Relaxed structures from a DFT study of the etch step (*N)(*O)2Si(NH2) + HF(g) + HF(g) → (*O)2SiF(NH2) + *NH + HF(g) (HF breaking the Si-N back bond, with a second HF as the proton's relay) on amorphous Si2N2O with 1.7 NH2, 3.4 OH and 3.4 NH per nm²

They can include metastable forms, forms that only their symmetry keeps from distorting, and reference structures, such as a clean host or a free molecule. Many lattices were held, and may come from another functional. Learned potentials proposed many of the starting structures, and made any amorphous part.

A slab (1 F, 25 H, 38 N, 18 O and 35 Si atoms), relaxed in r2SCAN+rVV10 with the first 43 atoms held:
117
Lattice="10.922 0 0 0.0679 10.7905 0 0 0 27.5" pbc="T T F"
H 0.708 9.594 6
H 10.115 7.177 6.79
N 0.896 10.101 6.853
H 7.609 5.787 6.981
H 4.85 7.588 7.139
H 3.106 3.447 7.18
H 0.412 4.178 7.151
H 6.426 8.573 7.28
H 3.903 5.499 7.486
H 7.761 3.693 7.649
O 9.733 1.228 7.785
H 4.053 0.94 7.923
N 7.094 8.241 7.956
Si 10.594 10.637 7.956
N 2.712 3.195 8.079
Si 4.576 6.609 8.206
Si 7.427 6.565 8.23
Si 10.137 7.73 8.165
N 9.49 9.339 8.226
N 7.232 0.273 8.261
Si 1.631 9.395 8.302
H 3.095 9.39 8.338
N 7.762 3.069 8.437
Si 1.142 3.917 8.402
H 6.286 0.528 8.525
Si 8.35 1.501 8.583
N 0.922 7.84 8.628
Si 3.59 1.934 8.909
Si 7.85 9.495 8.861
N 6.018 6.035 9.082
N 8.939 6.819 9.06
N 0.775 10.541 9.269
N 3.588 7.161 9.469
O 0.424 2.97 9.571
N 1.164 5.246 9.554
Si 1.85 6.815 9.665
O 4.874 2.335 9.835
O 2.588 1.441 10.069
Si 8.107 3.356 10.133
N 8.503 1.684 10.305
N 9.365 4.446 10.44
Si 9.002 6.091 10.548
Si 0.161 4.258 10.594
Si 1.453 0.442 10.605
N 7.65 9.656 10.616
Si 6.16 5.46 10.727
N 6.687 3.826 10.951
Si 3.837 7.175 11.182
Si 7.767 0.536 11.258
Si 5.568 2.566 11.297
O 10.335 6.613 11.293
N 2.106 7.26 11.346
O 2.447 10.039 11.27
N 7.521 6.298 11.394
O 4.789 5.88 11.494
N 0.405 1.035 11.865
N 6.282 1.12 11.986
O 4.42 8.372 12.118
Si 1.805 8.784 12.066
N 0.135 9.11 12.104
O 4.629 3.368 12.334
N 0.435 4.029 12.312
Si 7.954 9.211 12.336
N 8.793 10.727 12.54
Si 10.418 7.639 12.562
Si 10.458 10.619 12.697
Si 0.831 2.412 12.825
Si 7.998 6.393 13.036
N 8.815 7.904 12.979
N 2.457 2.212 13.211
Si 5.939 0.212 13.482
N 6.644 9.348 13.453
Si 3.651 3.372 13.592
Si 4.021 8.982 13.632
Si 10.782 5.074 13.696
N 0.387 6.743 13.696
N 2.341 8.682 13.702
N 4.328 10.69 13.719
N 9.027 5.165 13.758
O 3.166 4.817 14.139
O 10.923 2.176 14.231
Si 3.221 1.11 14.339
N 6.896 6.418 14.326
O 10.693 10.51 14.331
O 6.613 1.034 14.727
Si 6.464 8.092 14.732
Si 1.396 7.694 14.754
N 4.299 2.404 14.861
N 4.79 8.206 14.931
Si 7.87 5.13 15.074
Si 0.347 0.923 15.234
O 7.085 3.711 15.25
N 0.607 4.576 15.168
N 2.023 0.64 15.438
H 4.239 7.493 15.404
H 0.33 3.679 15.544
Si 2.225 5.039 15.482
H 10.834 9.157 15.465
Si 6.733 2.221 15.811
H 4.043 2.724 15.788
N 2.359 6.706 15.787
O 0.505 8.496 15.862
O 7.341 8.492 16.052
H 2.305 10.726 16.135
H 7.844 7.748 16.423
N 8.533 5.631 16.571
H 9.523 5.849 16.562
O 10.617 1.123 16.675
H 9.643 1.381 16.668
H 2.147 6.951 16.75
H 7.921 0.549 16.8
N 8.018 1.564 16.795
O 2.705 4.154 16.771
F 5.667 2.484 16.999
H 3.531 4.386 17.204
H 8.299 5.13 17.417
H 7.965 1.864 17.764

A slab (24 H, 38 N, 18 O and 35 Si atoms), relaxed in r2SCAN+rVV10 with the first 43 atoms held:
115
Lattice="10.922 0 0 0.0679 10.7905 0 0 0 27.5" pbc="T T F"
H 0.708 9.594 6
H 10.115 7.177 6.79
N 0.896 10.101 6.853
H 7.609 5.787 6.981
H 4.85 7.588 7.139
H 3.106 3.447 7.18
H 0.412 4.178 7.151
H 6.426 8.573 7.28
H 3.903 5.499 7.486
H 7.761 3.693 7.649
O 9.733 1.228 7.785
H 4.053 0.94 7.923
N 7.094 8.241 7.956
Si 10.594 10.637 7.956
N 2.712 3.195 8.079
Si 4.576 6.609 8.206
Si 7.427 6.565 8.23
Si 10.137 7.73 8.165
N 9.49 9.339 8.226
N 7.232 0.273 8.261
Si 1.631 9.395 8.302
H 3.095 9.39 8.338
N 7.762 3.069 8.437
Si 1.142 3.917 8.402
H 6.286 0.528 8.525
Si 8.35 1.501 8.583
N 0.922 7.84 8.628
Si 3.59 1.934 8.909
Si 7.85 9.495 8.861
N 6.018 6.035 9.082
N 8.939 6.819 9.06
N 0.775 10.541 9.269
N 3.588 7.161 9.469
O 0.424 2.97 9.571
N 1.164 5.246 9.554
Si 1.85 6.815 9.665
O 4.874 2.335 9.835
O 2.588 1.441 10.069
Si 8.107 3.356 10.133
N 8.503 1.684 10.305
N 9.365 4.446 10.44
Si 9.002 6.091 10.548
Si 0.161 4.258 10.594
Si 1.458 0.439 10.608
N 7.654 9.66 10.61
Si 6.164 5.466 10.729
N 6.688 3.828 10.954
Si 3.831 7.171 11.188
Si 7.767 0.538 11.257
Si 5.567 2.568 11.288
O 10.336 6.61 11.29
N 2.1 7.253 11.347
O 2.45 10.032 11.269
N 7.524 6.309 11.392
O 4.795 5.886 11.497
N 0.434 1.039 11.888
N 6.267 1.112 11.971
O 4.388 8.367 12.141
Si 1.803 8.778 12.067
N 0.134 9.108 12.078
O 4.593 3.364 12.292
N 0.419 4.022 12.32
Si 7.959 9.208 12.315
N 8.797 10.727 12.537
Si 10.423 7.639 12.554
Si 10.465 10.614 12.683
Si 0.831 2.423 12.864
Si 8.008 6.412 13.035
N 8.824 7.916 12.972
N 2.449 2.236 13.329
Si 5.911 0.171 13.44
N 6.623 9.329 13.399
Si 3.684 3.373 13.6
Si 10.741 5.072 13.718
N 0.361 6.74 13.706
N 2.306 8.673 13.717
Si 3.978 8.971 13.657
N 4.299 10.679 13.738
N 8.98 5.153 13.762
O 3.198 4.823 14.107
O 10.895 2.151 14.256
N 6.869 6.456 14.292
O 10.709 10.473 14.317
Si 3.242 1.125 14.404
O 6.589 0.962 14.72
Si 6.441 8.097 14.692
O 6.805 3.686 14.804
Si 1.374 7.667 14.779
N 4.379 2.41 14.87
Si 7.683 5.052 14.983
N 4.773 8.215 14.952
N 0.627 4.561 15.143
Si 0.332 0.886 15.225
Si 6.032 2.361 15.36
H 4.244 7.472 15.408
N 2.015 0.665 15.506
Si 2.258 5.01 15.464
H 10.789 9.092 15.513
H 0.336 3.695 15.568
N 2.357 6.678 15.782
O 0.514 8.485 15.903
O 7.393 8.483 15.972
H 7.448 9.426 16.152
H 2.272 10.702 16.16
H 3.373 3.386 16.448
N 8.058 5.224 16.621
H 9.551 1.045 16.652
O 10.513 1.008 16.661
O 2.829 4.145 16.715
H 2.204 6.91 16.758
H 8.523 6.073 16.915
N 6.362 2.288 17.033
H 8.381 4.425 17.147
H 6.022 1.5 17.566
H 6.244 3.138 17.57
